Calculated properties

compound, space group, case, method, remark, result
non-crystalline HfO2 layer over a non-crystalline InGaZn4O7 underlayer, -, Ga atom (bonded to 3 O at 1.88 to 1.94 Å and 1 N at 1.90 Å; bonded to the added N; at the interface) at an O vacancy with 2 N in place of 2 O beside it (charge 0; 1.1 Å into the amorphous InGaZn4O7 from the interface) in a stack, HSE06 ΔSCF, atoms' shifts narrowly missed their lab check; one small model of the interface; includes a wider rearrangement of the stack, Ga 2p core-level shift relative to the same atom in the defect-free structure -0.43 eV
β-gallia, C2/m, "Mg–vacancy complex (MgGa–VO), charge -1, on the O site with 3 Ga at 1.84 to 1.94 Å and the Ga site with 6 O at 1.94 to 2.07 Å, atom: Ga with 3 O at 1.88 to 1.94 Å and 1 Ga at 2.50 Å, 1.6 Å from the defect", r²SCAN ΔSCF, "such values missed their lab check, which had only other elements", "Ga 2p binding energy shift with respect to the corresponding site in the pristine bulk -0.67 eV; Ga 2p core-level binding energy shift relative to the average over Ga sites in the perfect crystal -0.62 eV; Ga 2p BE shift due to initial-state effects, relative to the same lattice site in the pristine bulk -0.22 eV; final-state contribution to the Ga 2p core-level shift relative to the same site in the perfect crystal -0.45 eV"
a-InGaZnO4 cooled at a rate of 270 × 10¹² K/s, -, "Ga atom (neighbours O at 1.84, 1.86, 2.09 and 2.16 Å; H at 1.66 Å; nearest metal In at 3.03 Å; 1.66 Å from the defect) at an O vacancy holding one H (charge +1; as H on metal; the missing O was bonded to 2 In and 1 Ga; nearest metals Ga at 1.9 Å, In at 2.3 Å, In at 2.6 Å, Zn at 2.8 Å and In at 3.1 Å)", LAK ΔSCF on r²SCAN geometries, "not checked against measurements; a learned potential made the glass; without the cell's charged background, about 0.2 eV higher per unit of positive charge", "Ga 2p chemical shift in binding energy, referenced to the average of all Ga sites in the defect-free film 0.57 eV"
a-InGaZnO (In:Ga:Zn = 1:3:2), -, "Ga atom (with a share of the trapped electrons; neighbours O at 1.98, 1.99 and 2.02 Å; nearest metal Zn at 2.50 Å; 1.62 Å from the defect) at an O vacancy holding one H (charge -1; as H on metal; the missing O was bonded to 1 In, 1 Ga and 2 Zn; nearest metals Zn at 1.4 Å, Ga at 1.6 Å, Zn at 2.3 Å, In at 2.4 Å and Ga at 3.4 Å)", HSE06 ΔSCF on r²SCAN geometries, "not checked against measurements; a learned potential made the glass; it may ionize in a larger cell; metals trap two of the electrons, and in HSE06 such forms are almost never as stable as charge +1; without the cell's charged background, about 0.2 eV higher per unit of positive charge", "Ga 2p chemical shift in binding energy, referenced to the average of all Ga sites in the defect-free film -0.60 eV"
wurtzite gallium mononitride, P6_3mc, "As–H complex (As_N–H_i), charge -1, atom: Ga with 1 H at 1.61 Å, 3 N at 1.99 to 2.00 Å and 1 As at 2.30 Å, 1.6 Å from the defect", PBEsol ΔSCF on r²SCAN geometries, "such values missed their lab check, which had only other elements", ΔBE(Ga 2p) vs. defect-free bulk -1.06 eV
diamond cubic Si, Fd-3m, "Ga on Si's site next to N on Si's site, charge 0, atom: Ga with 3 Si at 2.37 to 2.38 Å and 1 N at 2.93 Å, part of the defect", PBEsol ΔSCF on r²SCAN geometries, "such values missed their lab check, which had only other elements; one k-point can split like atoms by about 0.3 eV", Ga 2p core-level binding energy shift relative to substitutional Ga on the Si site in charge state -1 1.09 eV